First-principles data

Sn3GeS4 (Pm); r2SCAN+rVV10; isochoric specific heat at 298 K 0.338 J/(g K)
AlInCu2S4 (I-42m), 600 K; r2SCAN meta-GGA; lattice thermal conductivity 3.0 W/(m K); isotopically pure lattice thermal conductivity 3.0 W/(m K); lattice thermal conductivity in 100 nm grains 1.6 W/(m K); lattice thermal diffusivity 1.5 mm²/s; isochoric heat capacity 2.04 MJ/(m³ K); heat capacity weighted anharmonic linewidth percent of frequency 6.7
IrRhBaO6 (P312), 600 K; r2SCAN meta-GGA; frequency below which heat is carried (50%) 58 cm-1; frequency below which heat is carried (90%) 258 cm-1
ErBi2O4Cl (P4/mmm); r2SCAN meta-GGA; electronic permittivity 5.06; ionic permittivity 18.3; refractive index 2.25; birefringence 0.140; reflectance below the gap 0.148; electronic polarisability 18.1 Å³ per formula unit